When Tl₂HfBr₂Cl₄ (space group C2/m) is calculated with r2SCAN+rVV10 shifted to the HSE06 gap, the direct absorption onset at α = 1 μm⁻¹ is 4.69 eV, the computed offset of the absorption onset above the band gap is 0.22 eV, the direct absorption onset at α = 10 μm⁻¹ is 4.91 eV, the direct-transition absorption coefficient α(589 nm) is 0.00 per μm and the ideal solar conversion efficiency of a 0.5 micron thick PV cell without phonon-assisted absorption is 0.0 %. We ran r2SCAN shifted to the HSE06 gap+SOC on rubidium lead bromide (RbPbBr₃) (space group Cmcm) and found that its direct absorption onset at α = 1 μm⁻¹ is 2.88 eV, its computed offset of the absorption onset above the band gap is 0.13 eV, its direct absorption onset at α = 10 μm⁻¹ is 3.24 eV, its direct-transition absorption coefficient α(589 nm) is 0.00 per μm and its ideal solar conversion efficiency of a 0.5 micron thick PV cell without phonon-assisted absorption is 5.7 %. We ran r2SCAN+U+rVV10 shifted to the HSE06 gap on MnH₁₀As₄O₁₆ (space group P1̄) and found that its direct absorption onset at α = 1 μm⁻¹ is 4.98 eV, its computed offset of the absorption onset above the band gap is 1.14 eV, its direct absorption onset at α = 10 μm⁻¹ is 6.84 eV, its direct-transition absorption coefficient α(589 nm) is 0.00 per μm and its ideal solar conversion efficiency of a 0.5 micron thick PV cell without phonon-assisted absorption is 0.0 %. When Ca₂TiGeO₆ (space group P4/mmm) is calculated with r2SCAN shifted to the HSE06 gap, the direct absorption onset at α = 1 μm⁻¹ is 4.75 eV, the computed offset of the absorption onset above the band gap is 0.52 eV, the direct absorption onset at α = 10 μm⁻¹ is 5.21 eV, the direct-transition absorption coefficient α(589 nm) is 0.00 per μm and the ideal solar conversion efficiency of a 0.5 micron thick PV cell without phonon-assisted absorption is 0.0 %. We ran r2SCAN+rVV10 shifted to the HSE06 gap on K₃NaIn₂Br₆ (space group C2/m) and found that its direct absorption onset at α = 1 μm⁻¹ is 3.74 eV, its computed offset of the absorption onset above the band gap is 0.17 eV, its direct absorption onset at α = 10 μm⁻¹ is 4.15 eV, its direct-transition absorption coefficient α(589 nm) is 0.00 per μm and its ideal solar conversion efficiency of a 0.5 micron thick PV cell without phonon-assisted absorption is 0.4 %. When Dy(NO₃)₃ (space group P2₁/c) is calculated with r2SCAN+rVV10 shifted to the HSE06 gap (remark: 4f levels left out), the direct absorption onset at α = 1 μm⁻¹ is 5.54 eV, the computed offset of the absorption onset above the band gap is 0.19 eV, the direct absorption onset at α = 10 μm⁻¹ is 5.95 eV, the direct-transition absorption coefficient α(589 nm) is 0.00 per μm and the ideal solar conversion efficiency of a 0.5 micron thick PV cell without phonon-assisted absorption is 0.0 %. We ran r2SCAN+rVV10 shifted to the HSE06 gap on KCmCl₄ (space group P1̄) and found that its direct absorption onset at α = 1 μm⁻¹ is 6.06 eV, its computed offset of the absorption onset above the band gap is 0.12 eV, its direct absorption onset at α = 10 μm⁻¹ is 6.21 eV, its direct-transition absorption coefficient α(589 nm) is 0.00 per μm and its ideal solar conversion efficiency of a 0.5 micron thick PV cell without phonon-assisted absorption is 0.0 %. When dicesium disulfide (Cs₂S₂) (space group Immm) is calculated with r2SCAN+rVV10 shifted to the HSE06 gap, the direct absorption onset at α = 1 μm⁻¹ is 3.14 eV, the computed offset of the absorption onset above the band gap is 0.44 eV, the direct absorption onset at α = 10 μm⁻¹ is 4.19 eV, the direct-transition absorption coefficient α(589 nm) is 0.00 per μm and the ideal solar conversion efficiency of a 0.5 micron thick PV cell without phonon-assisted absorption is 2.9 %. When CaH₂At₂ (space group C2/m) is calculated with r2SCAN shifted to the HSE06 gap+SOC, the direct absorption onset at α = 1 μm⁻¹ is 3.69 eV, the computed offset of the absorption onset above the band gap is 0.23 eV, the direct absorption onset at α = 10 μm⁻¹ is 4.03 eV, the direct-transition absorption coefficient α(589 nm) is 0.00 per μm and the ideal solar conversion efficiency of a 0.5 micron thick PV cell without phonon-assisted absorption is 0.5 %. When Cs₃Mo₂O₆F₃ (space group P6₃/mmc) is calculated with r2SCAN shifted to the HSE06 gap, the direct absorption onset at α = 1 μm⁻¹ is 5.87 eV, the computed offset of the absorption onset above the band gap is 0.16 eV, the direct absorption onset at α = 10 μm⁻¹ is 5.91 eV, the direct-transition absorption coefficient α(589 nm) is 0.00 per μm and the ideal solar conversion efficiency of a 0.5 micron thick PV cell without phonon-assisted absorption is 0.0 %. We ran r2SCAN shifted to the HSE06 gap on MgGa2S4 (space group I-4) and found that its direct absorption onset at α = 1 μm⁻¹ is 3.97 eV, its computed offset of the absorption onset above the band gap is 0.06 eV, its direct absorption onset at α = 10 μm⁻¹ is 4.59 eV, its direct-transition absorption coefficient α(589 nm) is 0.00 per μm and its ideal solar conversion efficiency of a 0.5 micron thick PV cell without phonon-assisted absorption is 0.0 %. We ran r2SCAN shifted to the HSE06 gap on Cs₃CeF₇ (space group Cm) and found that its direct absorption onset at α = 1 μm⁻¹ is 5.14 eV, its computed offset of the absorption onset above the band gap is 0.00 eV, its direct absorption onset at α = 10 μm⁻¹ is 5.26 eV, its direct-transition absorption coefficient α(589 nm) is 0.00 per μm and its ideal solar conversion efficiency of a 0.5 micron thick PV cell without phonon-assisted absorption is 0.0 %. We ran r2SCAN+U shifted to the HSE06 gap on Rb₂TlCeCl₆ (space group P2₁/c) and found that its direct absorption onset at α = 1 μm⁻¹ is 6.15 eV, its computed offset of the absorption onset above the band gap is 1.37 eV, its direct absorption onset at α = 10 μm⁻¹ is 7.21 eV, its direct-transition absorption coefficient α(589 nm) is 0.00 per μm and its ideal solar conversion efficiency of a 0.5 micron thick PV cell without phonon-assisted absorption is 0.0 %. We ran r2SCAN+rVV10 shifted to the HSE06 gap on C₁₁H₁₃Br₂N₃Ni (space group P1̄) and found that its direct absorption onset at α = 1 μm⁻¹ is 4.30 eV, its computed offset of the absorption onset above the band gap is 0.57 eV, its direct absorption onset at α = 10 μm⁻¹ is 4.44 eV, its direct-transition absorption coefficient α(589 nm) is 0.00 per μm and its ideal solar conversion efficiency of a 0.5 micron thick PV cell without phonon-assisted absorption is 0.2 %. We ran r2SCAN+U shifted to the HSE06 gap on ZnVP₂O₇ (space group P1̄) and found that its direct absorption onset at α = 1 μm⁻¹ is 4.68 eV, its computed offset of the absorption onset above the band gap is 1.70 eV, its direct absorption onset at α = 10 μm⁻¹ is 7.60 eV, its direct-transition absorption coefficient α(589 nm) is 0.00 per μm and its ideal solar conversion efficiency of a 0.5 micron thick PV cell without phonon-assisted absorption is 0.7 %. When C10H13BrO4S (space group P-1) is calculated with r2SCAN+rVV10 shifted to the HSE06 gap, the direct absorption onset at α = 1 μm⁻¹ is 4.90 eV, the computed offset of the absorption onset above the band gap is 0.01 eV, the direct absorption onset at α = 10 μm⁻¹ is 4.94 eV, the direct-transition absorption coefficient α(589 nm) is 0.00 per μm and the ideal solar conversion efficiency of a 0.5 micron thick PV cell without phonon-assisted absorption is 0.0 %. When Ba₂SrTeO₆ (space group R3̄) is calculated with r2SCAN shifted to the HSE06 gap, the direct absorption onset at α = 1 μm⁻¹ is 5.90 eV, the computed offset of the absorption onset above the band gap is 0.62 eV, the direct absorption onset at α = 10 μm⁻¹ is 6.36 eV, the direct-transition absorption coefficient α(589 nm) is 0.00 per μm and the ideal solar conversion efficiency of a 0.5 micron thick PV cell without phonon-assisted absorption is 0.0 %. We ran r2SCAN shifted to the HSE06 gap on Tb2Cu(SO4)2(TeO3)2 (space group P-1) (remark: 4f levels left out) and found that its direct absorption onset at α = 1 μm⁻¹ is 4.68 eV, its computed offset of the absorption onset above the band gap is 0.33 eV, its direct absorption onset at α = 10 μm⁻¹ is 6.53 eV, its direct-transition absorption coefficient α(589 nm) is 0.00 per μm and its ideal solar conversion efficiency of a 0.5 micron thick PV cell without phonon-assisted absorption is 0.0 %. When La2ScAlO6 (space group P21/c) is calculated with r2SCAN shifted to the HSE06 gap, the direct absorption onset at α = 1 μm⁻¹ is 6.05 eV, the computed offset of the absorption onset above the band gap is 0.14 eV, the direct absorption onset at α = 10 μm⁻¹ is 6.22 eV, the direct-transition absorption coefficient α(589 nm) is 0.00 per μm and the ideal solar conversion efficiency of a 0.5 micron thick PV cell without phonon-assisted absorption is 0.0 %. When Ca₂CeF₈ (space group C2/m) is calculated with r2SCAN shifted to the HSE06 gap, the direct absorption onset at α = 1 μm⁻¹ is 3.92 eV, the computed offset of the absorption onset above the band gap is 0.04 eV, the direct absorption onset at α = 10 μm⁻¹ is 4.34 eV, the direct-transition absorption coefficient α(589 nm) is 0.00 per μm and the ideal solar conversion efficiency of a 0.5 micron thick PV cell without phonon-assisted absorption is 0.1 %. When C20H14Br4N6O6 (space group P-1) is calculated with r2SCAN+rVV10 shifted to the HSE06 gap, the direct absorption onset at α = 1 μm⁻¹ is 3.02 eV, the computed offset of the absorption onset above the band gap is 0.04 eV, the direct absorption onset at α = 10 μm⁻¹ is 4.31 eV, the direct-transition absorption coefficient α(589 nm) is 0.00 per μm and the ideal solar conversion efficiency of a 0.5 micron thick PV cell without phonon-assisted absorption is 2.2 %. We ran r2SCAN shifted to the HSE06 gap on CsP₂AtO₈ (space group C2/m) and found that its direct absorption onset at α = 1 μm⁻¹ is 4.56 eV, its computed offset of the absorption onset above the band gap is 0.13 eV, its direct absorption onset at α = 10 μm⁻¹ is 4.74 eV, its direct-transition absorption coefficient α(589 nm) is 0.00 per μm and its ideal solar conversion efficiency of a 0.5 micron thick PV cell without phonon-assisted absorption is 0.0 %. When Tl₂VCl₄ (space group I4/mmm) is calculated with r2SCAN+U+rVV10 shifted to the HSE06 gap, the direct absorption onset at α = 1 μm⁻¹ is 3.77 eV, the computed offset of the absorption onset above the band gap is 0.38 eV, the direct absorption onset at α = 10 μm⁻¹ is 5.09 eV, the direct-transition absorption coefficient α(589 nm) is 0.00 per μm and the ideal solar conversion efficiency of a 0.5 micron thick PV cell without phonon-assisted absorption is 0.5 %. We ran r2SCAN shifted to the HSE06 gap on RbKNa2O2 (space group P-3m1) and found that its direct absorption onset at α = 1 μm⁻¹ is 3.28 eV, its computed offset of the absorption onset above the band gap is 0.03 eV, its direct absorption onset at α = 10 μm⁻¹ is 4.23 eV, its direct-transition absorption coefficient α(589 nm) is 0.00 per μm and its ideal solar conversion efficiency of a 0.5 micron thick PV cell without phonon-assisted absorption is 2.4 %.